Formula, System, Functional, Remark, Result
Fe_n cluster (n = 2) on a 4H-SiC(0001) slab with all top Si atoms singly H-terminated, "lowest form found, including any reaction with the surface", r²SCAN+rVV10, "it reacts with the surface, and a lower structure may well be missing", "shortest intracluster Fe–Fe distance 2.49 Å; distance to the nearest surface H atom 1.66 Å; Σq_Bader over the cluster atoms 0.73 e; ms of the cluster (Hirshfeld, net) 4.2 μB; cluster adhesion energy referenced to the unrelaxed gas-phase cluster in its supported shape (positive means bound) 2.99 eV"
a 2-atom Fe cluster on α-cristobalite SiO2(101) with 4.9 F per nm², lowest heaped or upright form, r²SCAN+rVV10, "the heaped form may be barely stable, or a saddle", "shortest intracluster Fe–Fe distance 2.24 Å; distance to the nearest surface F atom 3.33 Å; Σq_Bader over the cluster atoms 0.08 e; ms of the cluster (Hirshfeld, net) 7.8 μB; cluster adhesion energy referenced to the unrelaxed gas-phase cluster in its supported shape (positive means bound) 0.20 eV"
Fe_5 on clean Si(100)-p(2×2) with buckled dimers, lowest flat-lying form, r²SCAN+rVV10, an atom lies within the surface; the flat form isn't level, "shortest intracluster Fe–Fe distance 2.37 Å; distance to the nearest surface Si atom 2.20 Å; Σq_Bader over the cluster atoms 0.84 e; ms of the cluster (Hirshfeld, net) 12.3 μB; cluster adhesion energy referenced to the unrelaxed gas-phase cluster in its supported shape (positive means bound) 12.16 eV"
a 3-atom Fe cluster on bare rutile TiO2(110), lowest flat-lying form, r²SCAN+rVV10, depends on the slab's thickness, "shortest intracluster Fe–Fe distance 2.35 Å; distance to the nearest surface O atom 1.99 Å; Σq_Bader over the cluster atoms 1.73 e; ms of the cluster (Hirshfeld, net) 9.7 μB; cluster adhesion energy referenced to the unrelaxed gas-phase cluster in its supported shape (positive means bound) 5.71 eV"
"a 3-atom Fe cluster on bare WC(0001), ending in W", lowest flat-lying form, r²SCAN+rVV10, -, "shortest intracluster Fe–Fe distance 2.66 Å; distance to the nearest surface W atom 2.46 Å; Σq_Bader over the cluster atoms -0.19 e; ms of the cluster (Hirshfeld, net) 9.0 μB; cluster adhesion energy referenced to the unrelaxed gas-phase cluster in its supported shape (positive means bound) 9.81 eV"